Simulation summary

According to rev-vdW-DF2, PbSi3C2Ge2 [P3m1] has an average DOS within approximately ±0.4 eV of the Fermi level of 0.254 states/eV per atom.
At the r2SCAN level, PdPb2 [#140] shows a cell parameter a of 6.945 angstrom, a unit cell dimension c of 5.897 angstrom, a mass density of 12.16 g/cm^3, a mean nearest-neighbour (NN) spacing of 2.975 angstrom, a shortest Pd nearest-neighbour distance of 2.948 angstrom and a longest Pd–neighbour distance in the first coordination sphere of 2.988 angstrom. Experiment gives it a = 6.849, c = 5.833 Å (CuAl2 type, X-ray diffraction).
According to rev-vdW-DF2, PdSe2 [#164] (constrained to the PdTe2 lattice) has a mean nearest-neighbour (NN) spacing of 2.626 angstrom and a mean distance d_avg of the 3 nearest atoms from the Se site of 2.626 angstrom.
At the HSE06@PBE level, a two-dimensional (2D) nanosheet of ZrPtS2Se2 shows a calculated E_gap of 1.25 eV.
According to PBEsol, hexagonal CrSi2 (pressurized to 4.5 GPa) has a minimum optical phonon frequency ω_min at the Γ point (imaginary modes negative) of 207.8 cm-1.
According to MACE-MPA-0 (machine-learned potential), ordered Sn0.25Si0.625Ge0.125 [#156] (-1% uniaxial deformation along [11-20]) has a mean atomic volume of 24.3 A^3/atom.
At the PBEsol level, Ba2ZrTiO6 [#38] ((001) plane strained biaxially by -3%) shows an average electron effective mass of 0.61 m_0.
At the RPBE level, ordered CdS0.5Se0.5 [#115] shows a mean atomic volume of 28.5 A^3/atom.
At the LDA level, perovskite RbMnF3 [#221] ((001) plane strained biaxially by +2.4%) shows a max. atomic spin moment m_s of 4.776 μB.
According to PET-OMat-S (machine-learned potential), ordered GdGe0.5Si0.5 [#38] ((001) plane strained biaxially by -1.6%) has an energy difference ΔE with respect to the unstrained lattice of 6.239 meV/atom and a mean in-plane stress (negative in compression) of -2.700 GPa.
According to TPSS, Heusler FeCo2In [Fm-3m] (remark: doubtful) has an average DOS within approximately ±0.2 eV of the Fermi level of 0.315 states/eV per atom and a degree of spin polarisation around E_F of 28.78 %.
According to LDA+U, rhodochrosite (MnCO3) [R-3c] (-1% biaxial strain in the (10-10) plane) has a max. atomic spin moment m_s of 4.583 μB. Experiment gives unstrained MnCO3 (calcite, R-3c) an ordered moment of 5 μB (for Mn).